| compound | space group | theory | result |
|---|---|---|---|
| Sr2ScCrAsO3 | P4/nmm | r2SCAN | crystal density 4.92 g/cm3; energy above the convex hull of competing phases -6 meV per atom; cohesive energy (E<sub>coh</sub>) 5.39 eV/atom; total DOS at the Fermi energy 0.22 per eV per atom |
| LuPtSi | Pnma | r2SCAN | crystal density 12.44 g/cm3; energy above the convex hull of competing phases -43 meV per atom; cohesive energy (E<sub>coh</sub>) 6.16 eV/atom; total DOS at the Fermi energy 0.35 per eV per atom |
| ZnMg<sub>4</sub>Ca | #51 | PBEsol | crystal density 2.38 g/cm3; energy above the convex hull of competing phases 12 meV per atom; total DOS at the Fermi energy 0.48 per eV per atom |
| Sn<sub>3</sub>Sr<sub>2</sub>BaO<sub>9</sub> | #5 | r²SCAN+rVV10 | crystal density 6.69 g/cm3; energy above the convex hull of competing phases 11 meV per atom; cohesive energy (E<sub>coh</sub>) 5.36 eV/atom |
| Zn2Fe3GaO8 | R-3m | r²SCAN+U | crystal density 5.51 g/cm3; energy above the convex hull of competing phases 4 meV per atom |
| SnMg<sub>2</sub>SiP<sub>4</sub> | #82 | r2SCAN | crystal density 2.90 g/cm3; energy above the convex hull of competing phases 4 meV per atom; cohesive energy (E<sub>coh</sub>) 3.58 eV/atom |
| tetragonal TbCuSn2 | P4/nmm, #129 | r2SCAN | crystal density 8.53 g/cm3; energy above the convex hull of competing phases 28 meV per atom; total DOS at the Fermi energy 0.43 per eV per atom |
| GaBa | #166 | optB86b-vdW | crystal density 4.54 g/cm3; energy above the convex hull of competing phases 44 meV per atom; total DOS at the Fermi energy 0.44 per eV per atom |